Computed values

r2SCAN+D3(BJ) run on HfSn2Te6 (C2/m, no. 12), -1.5% [001] uniaxial strain, lateral dimensions fixed finished: average distance from each atom to its closest neighbor = 2.896 Å, shortest bond length from Sn to its first coordination sphere = 2.917 Å, maximum distance from Sn to its first-shell neighbors = 3.008 Å
DFT (r2SCAN) run on Pd5Au2Cu (I4/mmm, no. 139), +2.25% [100] uniaxial strain, lateral dimensions fixed finished: average distance from each atom to its closest neighbor = 2.758 Å, shortest bond length from Cu to its first coordination sphere = 2.758 Å, maximum distance from Cu to its first-shell neighbors = 2.820 Å
hybrid DFT (HSE06) run on ZnSnCl6 (R-3, no. 148), biaxially strained by +3% in the (0001) plane, cell otherwise fixed finished: average distance from each atom to its closest neighbor = 2.470 Å, shortest bond length from Sn to its first coordination sphere = 2.464 Å, maximum distance from Sn to its first-shell neighbors = 2.464 Å
DFT (r2SCAN) run on TiCo3Al5 (Imm2, no. 44), at the lattice parameters of TiPt3Al5 finished: average distance from each atom to its closest neighbor = 2.518 Å, mean bond length between the Co site and its 8 nearest neighbours = 2.572 Å
hybrid DFT (HSE06) run on chalcopyrite AgGaSe2 (I-42d), +2.25% shear strain between [001] and [110] finished: average distance from each atom to its closest neighbor = 2.479 Å, shortest bond length from Se to its first coordination sphere = 2.418 Å, maximum distance from Se to its first-shell neighbors = 2.671 Å
r2SCAN+D3(BJ) run on Y2SSe2 (R3m), on the lattice of Bi2SSe2 finished: average distance from each atom to its closest neighbor = 2.753 Å, mean bond length between the Y site and its 6 nearest neighbours = 2.857 Å
DFT (r2SCAN) run on MoCu (Pmma, no. 51), at the lattice parameters of MoIr finished: average distance from each atom to its closest neighbor = 2.639 Å, mean bond length between the Cu site and its 12 nearest neighbours = 2.750 Å
rVV10 run on C20H12F2N4O4 (C2/c, no. 15), biaxially strained by +1.5% in the (100) plane, cell otherwise fixed finished: average distance from each atom to its closest neighbor = 1.186 Å, shortest bond length from N to its first coordination sphere = 1.337 Å, maximum distance from N to its first-shell neighbors = 1.355 Å